Calculated properties

An O atom (bonded to 1 In and 2 Ga; 2.72 Å from the defect) at an O vacancy holding one H (charge -1; as H on metal; the missing O was bonded to 2 Ga and 1 Zn; nearest metals Zn at 1.7 Å, Ga at 1.7 Å, Ga at 2.9 Å, Ga at 3.5 Å and In at 3.8 Å) in low-density a-InGaZnO₄ (ρ = 4.75 g/cm³) was studied in HSE06 on r2SCAN geometries (remark: such values missed their lab check; a learned potential made the glass; metals trap two of the electrons, and in HSE06 such forms are almost never as stable as charge +1), where its nuclear quadrupole coupling constant C_Q of ¹⁷O equals 5.27 MHz.